Simulation summary

| crystal | space group | case | theory | remark | result |
|---|---|---|---|---|---|
| HfSn2S2Te2Se2 | C2/m, no. 12 | - | r2SCAN+D3(BJ) | - | density of states within about 0.2 eV of the Fermi level 0.227 states/eV per atom |
| ordered Zr0.5Ti1.5Pt2InSb | C2, no. 5 | - | r²SCAN | doubtful | electron effective mass 1.09 electron masses |
| C10H14MgN4O8 | P-1, no. 2 | +0.75% isotropic strain within the (001) plane | rVV10 | - | calculated smallest direct gap 3.127 eV |
| InSb4Te7 | P-3m1, no. 164 | - | PET-OMat-S (machine-learned potential) | doubtful: it includes the strain energy of another functional's geometry | formation energy -0.2 eV per atom |
| CrHfCN | Imma | - | HSE | doubtful: it includes the strain energy of another functional's geometry | energy relative to the I-4m2 order -11.98 meV/atom |
| TaAl8 | I4/mmm, no. 139 | - | HSE | - | density of states within about 0.2 eV of the Fermi level 0.488 states/eV per atom |
| AgAuS2 | C2/m, no. 12 | +1.5% isotropic strain within the (010) plane | r2SCAN+D3(BJ) | - | longest distance from Au to its first shell of neighbours 2.372 Å; strain normal to the (010) plane -0.694 % |
| BeCd3S2Te2 | R3m | - | r²SCAN | without LO-TO splitting | highest zone-center phonon 575 cm⁻¹ |